{"compound": "orthorhombic ordered W0.25Mo0.75S2", "space_group": "Cmcm", "method": "GFN1-xTB (tight binding)", "remark": "doubtful: it relaxed to a cell whose proportions differ from the given one's by over 8%", "V/N [Å^3/atom]": 17.6}